Calculated properties

Formula; System; Theory; Transition-state Bader charge of the reacting W atom [e]; Transition-state Bader charge of the reacting Ta atom [e]; Transition-state Bader charge of the reacting N atom [e]
bare tungsten(110); reaction Ta(NMe2)5 → Ta(NMe2)4* + NMe2* (Ta(NMe2)5 = pentakis(dimethylamido)tantalum), slab cell with a surface area of 1.13 nm²; r2SCAN+rVV10; 0.34; 2.11; -1.18